At the HSE06 level, the V_O-Ga_Zr associate in monoclinic ZrO₂ [P2₁/c] (charge -2, spin 1/2, on the O site with 3 Zr at a mean 2.09 Å, about C1 symmetry, nucleus: Zr with 7 O at 2.09 to 2.27 Å, 3.36 Å from the atom with the most spin) (remark: not checked against measurements) shows a quadrupole coupling eQVzz/h of ⁹¹Zr of -21.4 MHz and a field-gradient asymmetry η of 0.09.

At the HSE06 level, Ni_La in hexagonal La₂O₃ (M_tot = 5 μ_B at q = +2, M_tot = 4 μ_B at q = +1) (remark: the same atoms are lower as another defect; the spin is unsure; the host also self-traps holes; such energies were too low in their lab check) shows a vertical photoionization energy (hole release from charge +2) of 1.90 eV.

At the ωB97M-V//ωB97X-D3(BJ) level, the gas-phase dissociation PtMe2(PMe3) → PtMe(PMe3) + CH3 (remark: not checked against measurements) shows a bond dissociation energy at 0 K of 2.32 eV.

According to r2SCAN, Mn-doped 3C-SiC (F-43m) with 3.12% of the C sites substituted (1.5×10²¹ cm⁻³) (periodic array of neutral dopants, at the undoped r2SCAN lattice, site symmetry m) (remark: not checked against measurements; another form is close in energy, and other methods may prefer it) has a mean nearest-neighbor distance of Mn of 2.268 Å, a shortest nearest-neighbor distance of Mn of 2.094 Å, a longest nearest-neighbor distance of Mn of 2.776 Å, a displacement of Mn from the lattice site of 1.15 Å, a magnetic moment per dopant of 1 μB and a mean nearest-neighbor distance of the replaced atom in the undoped host of 1.887 Å.